Simulation summary

| formula | space group | theory | remark | result |
|---|---|---|---|---|
| Zr3Ru | P4/mmm | linear response in PBEsol | - | EPC constant λ 0.53 |
| Pd2Y3 | R-3 | PBEsol | - | Allen–Dynes logarithmic average frequency 8.5 meV; λL (clean limit) 133 nm; clean-limit coherence length 81 nm; spread of SC gap Δ(k) over the FS 22 %; product λ⟨ω²⟩ of EPC constant and mean square phonon frequency 79 meV² |
| ZnCaSeS | P3m1 | r2SCAN | - | volume per atom 27 Å³ per atom |
| HgY3S | Pnma | r2SCAN | - | r2SCAN electron-phonon resistivity at 300 K in the lowest-resistivity direction 43.37 μΩ cm |
| La2Si3O9 | P63/m | Meep, on r2SCAN with the gap of HSE06 | - | wire-grid extinction ratio (ER) at λ = 193 nm 0.6 dB; wire-grid transmission for the passed polarisation at 193 nm 92 % |
| Ta25Sr4O40 | P2/m | r2SCAN | - | K0 200 GPa |
| Bi2SbTe3 | P-3m1 | r2SCAN+rVV10 | - | D_calc 7.47 g cm⁻³; energy relative to competing phases 7 meV per atom; atomization energy per atom 2.78 eV atom⁻¹; D(EF) 0.02 per eV per atom |
| Sc3Sb2Se | Immm | r2SCAN+rVV10, for the best-conducting or the mean polarisation | above a zero of ε1 at 0.95 eV that is too damped to count | energy of the first plasmon for the polarisation of highest conductivity or averaged over polarisations 16.71 eV |